Computed values

| formula | symmetry | system | method | calculated minimum direct band gap [eV] |
|---|---|---|---|---|
| tetragonal SrZrO₃ (strontium zirconium trioxide) | #99 | P = 9 GPa | PBE0@PBE | 6.337 |
| cubic dilithium sulfide | - | - | LDA | 4.168 |